Simulation summary

rhombohedral tungsten disulphide, 2D slab, 5L | PET-MAD-S 1.6+D3(BJ) (machine-learned potential) | cleavage energy: 0.56 J m-2